Simulation summary

Al3AsGa3N5 (Cm, #8), -1% (010) biaxial strain | DFT-PBE | cell volume per atom 12.7 Å³/atom
Ba3O9TiZr2 (P-3m1, #164) | SevenNet-l3i5 (machine-learned potential) | cell volume per atom 14.6 Å³/atom
Al5InP6 (Cm, #8) | PET-OMat-S (machine-learned potential) | cell volume per atom 21.7 Å³/atom
tin disulfide (Fd-3m, #227) | DFT-PBE | cell volume per atom 24.4 Å³/atom